[r2SCAN meta-GGA] A15 niobium-tin in Pm-3n, molybdenum substituting for tin (Mo(Sn)), 1 out of 8: substitution energy = 0.39 eV
[DFT (PBEsol)] Mg8LaSb6 (magnesium lanthanum antimonide) in R-3: lowest zone-centre optic mode frequency (negative when imaginary) = 58.19 cm-1